{"compound": "PdSi", "space_group": "Pnma, no. 62", "system": "MnP-type, b < a < c, uniaxial tension along [100], all other stress components relaxed", "method": "DFT-r2SCAN", "lowest vibrational frequency of a small supercell strained 10% in tension (rigid translations removed, imaginary shown as negative) [THz]": 1.62, "lowest vibrational frequency of a small supercell strained 12.5% in tension (rigid translations removed, imaginary shown as negative) [THz]": 1.79}
{"compound": "Se-doped monoclinic ZrO2 (P21/c) with Se on 3.12% of anion sites", "system": "Zr32O62Se2 supercell, cell shape and volume relaxed to zero stress", "method": "HSE06 on r2SCAN+rVV10 geometries", "remark": "not checked against measurements", "calculated bandgap energy (counting any defect levels) [eV]": 3.7}
{"compound": "HfZrO4", "space_group": "Pc, no. 7", "system": "W–N defect pair (WHf–NO), polar orthorhombic phase, Hf and Zr in alternate (001) planes, charge -1, spin 1, on the O site with 2 Hf and 2 Zr at a mean 2.19 Å, about C1 symmetry, nucleus: Zr with 6 O at 2.11 to 2.33 Å and 1 N at 2.18 Å, 3.35 Å from the atom with the most spin", "method": "DFT-HSE06", "remark": "hardly checked against measurements for such a metal; the isotropic part is numerically unsure by about 3 MHz; the isotropic part lacks core polarization", "⁹¹Zr principal hyperfine coupling constant of smallest magnitude [MHz]": -7.79, "⁹¹Zr principal hyperfine coupling constant of intermediate magnitude [MHz]": -8.50, "A(⁹¹Zr) principal value (largest in magnitude) [MHz]": -10.2}
{"compound": "CF2/TiO2-terminated tetragonal SrTiO3(001) (clean)", "system": "intact molecule, surface coverage 0.83 nm^-2", "method": "r2SCAN+rVV10", "remark": "the real surface's reconstruction is left out; at best metastable, as a reacted form is lower in r2SCAN+rVV10", "length of the shortest adsorbate-to-surface C-Ti bond [Å]": 2.11, "length of the shortest adsorbate-to-surface C-O bond [Å]": 1.37, "largest change in C-F bond length on adsorption [Å]": 0.073}
{"compound": "BeTe", "space_group": "F-43m, no. 216", "system": "cleavage along the (110) plane, beryllium and tellurium in the top layer of each fracture surface, split between planes spaced 2.00 Å apart", "method": "r2SCAN+rVV10 on r2SCAN geometries", "remark": "not checked against measurements", "Griffith work of fracture after relaxation in a 1×1 in-plane cell (both fracture surfaces together) [J/m²]": 1.163, "unrelaxed work of separation (both surfaces combined) [J/m²]": 1.926, "maximum traction under rigid separation (estimated at the r2SCAN peak-traction opening) [GPa]": 12.3}
{"compound": "cubic diamond (C)", "system": "nitrogen–vacancy centre (VC–NC), trigonal C_3v center, charge q = -1", "method": "RPBE at r2SCAN's lattice", "average distance between the defect N atom and 3 neighboring C atoms [Å]": 1.476}
{"compound": "gas-phase dissociative ionization e⁻ + LaCl2(NEt2) → LaCl(NEt2) + Cl⁺ + 2 e⁻", "method": "CCSD(T)//ωB97X-D3(BJ)", "remark": "not checked against measurements", "thermodynamic threshold (T = 0 K) [eV]": 18.20}
{"compound": "amorphous InGaZnO_x (In/Ga/Zn molar ratio 2/1/1)", "system": "O atom (bonded to 2 In, 1 Ga and 1 Zn; 3.24 Å from the defect) at an O vacancy holding one H (charge +1; as H on metal; the missing O was bonded to 1 In, 2 Ga and 1 Zn; nearest metals Ga at 1.8 Å, Zn at 1.8 Å, In at 2.2 Å, Ga at 2.9 Å and In at 3.7 Å)", "method": "DFT-r2SCAN", "remark": "such values missed their lab check; a learned potential made the glass", "C_Q (e²qQ/h) of ¹⁷O [MHz]": 1.92, "EFG asymmetry parameter η": 0.84}
{"compound": "bare Ni(111) slab", "system": "Cl atom (bonded to 3 Ni of the surface) of reacted MoO2Cl2 (split into ClMoO2 (on Ni) and Cl (on Ni)), 1.20 nm⁻² coverage", "method": "RPBE ΔSCF on r2SCAN+rVV10 geometries", "remark": "not checked against measurements; other products may be lower", "ΔBE(Cl 2p3/2) vs. Cl bonded to Mo in MoO2Cl2(g) (adsorbate-free surface work function Φ added) [eV]": -2.92}
{"compound": "AlN", "system": "S–Ca defect pair (SN–CaAl), most favourable atomic arrangement for each defect charge", "method": "DD-r2SCAN", "remark": "not checked against measurements", "lowest eigenvalue of the elastic dipole tensor in charge state 0 (positive for lattice expansion) [eV]": 25.7, "intermediate eigenvalue of the elastic dipole tensor in charge state 0 (positive for lattice expansion) [eV]": 37.3, "elastic dipole tensor, max. principal value (q = 0, > 0 for expansion) [eV]": 37.3}
{"compound": "SiO2 on the polar faces of GaN", "system": "Ga atom (bonded to 2 N at 1.95 to 1.98 Å and 1 Si at 2.44 Å; 2.3 Å from the defect's centre; 0.3 Å into the GaN from the interface at the Ga face (0001) of GaN) at an N vacancy (charge +1; 1.3 Å into the GaN from the interface at the Ga face (0001) of GaN) in a stack", "method": "PBEsol ΔSCF on HSE06 geometries", "remark": "atoms' shifts narrowly missed their lab check; one small model of the interface; atoms move off their sites", "Ga 2p binding energy shift referenced to the average in the interior of defect-free GaN [eV]": 0.73, "initial-state contribution to the Ga 2p core-level shift relative to the mean line position inside defect-free GaN [eV]": 0.73, "Ga 2p CLS, final-state term (zero at the mean line inside defect-free GaN) [eV]": 0.00}
{"compound": "In2O3 in the amorphous phase", "system": "O atom (bonded to 4 In; 3.12 Å from the defect) at an O vacancy (charge +2; the missing O was bonded to 3 In; nearest metals In at 2.3 Å, In at 2.3 Å, In at 2.6 Å, In at 3.0 Å and In at 3.5 Å)", "method": "LAK on r2SCAN geometries", "remark": "such values missed their lab check; a learned potential made the glass; includes a lasting rearrangement of the glass", "C_Q (e²qQ/h) of ¹⁷O [MHz]": 3.25}